Calculated properties

At the PBEsol level, rhombohedral ReSTe (R3m, #160) shows a density of states within about 0.2 eV of the Fermi level of 0.742 states/eV per atom and a mean Fermi velocity of 3.242 10⁵ m/s.
According to PBEsol, tetragonal TiVO4 (P-421m, #113) has a density of states within about 0.4 eV of the Fermi level of 0.395 states/eV per atom, a spin polarisation near the Fermi level of 81.15 % and a largest spin moment on one atom of 0.925 μB.